body-centered cubic Ni by LDA (remark: doubtful: it includes the strain energy of another functional's geometry) → energy relative to the fcc structure 106.8 meV/atom
LaYTa2O8 (P2), -1% biaxial strain in the (010) plane by PBEsol → lattice constant a 5.146 Å, lattice constant b 5.612 Å, lattice constant c 5.325 Å, density 7.806 g/cm³, mean distance to the nearest neighbour 1.986 Å, shortest distance from Ta to its first shell of neighbours 1.871 Å
Mo3Ag (P2/m), +1.5% uniaxial strain along [100] by EAM (force field) → energy relative to the unstrained cell 2.592 meV/atom, uniaxial stress, positive in tension 3.398 GPa
CaPbTi2S6 (P4/mmm) by PBEsol → density of states within about 0.2 eV of the Fermi level 0.293 states/eV per atom
ordered W$_{0.25}$Mo$_{0.75}$STe (Pm), +1.5% (001) biaxial strain by r2SCAN+D3(BJ) → lattice constant a 6.118 Å, lattice constant b 3.380 Å, lattice constant c 12.80 Å, density 6.998 g/cm³, mean distance to the nearest neighbour 2.532 Å, shortest distance from W to its first shell of neighbours 2.388 Å
CoPt$_2$NiSi$_4$ (Pm), -3% equibiaxial strain in (010), other strain components zero by rev-vdW-DF2 → energy relative to the unstrained cell 32.83 meV/atom, mean in-plane stress, positive in tension -13.95 GPa
AlTlNP (P3m1) by RPBE → density of states within about 0.2 eV of the Fermi level 0.477 states/eV per atom, mean Fermi velocity 5.131 10⁵ m/s
ZnCu2 (I4/mmm), +2% biaxial strain in the (001) plane by r2SCAN → volume 12.2 Å³ per atom
Bi-II by WC → density of states within about 0.4 eV of the Fermi level 0.573 states/eV per atom
NbTiAl$_{10}$ (P312) by r2SCAN (remark: doubtful: it includes the strain energy of another functional's geometry) → formation energy -0.22 eV per atom
ordered Y$_3$Sc$_{0.5}$In$_{0.5}$N$_4$ (C2/m) by LDA → mean electron effective mass 0.26 electron masses
ordered In$_{0.5}$AlGa$_{0.5}$Se$_3$ (R3) by PBE → computed band gap 0.39 eV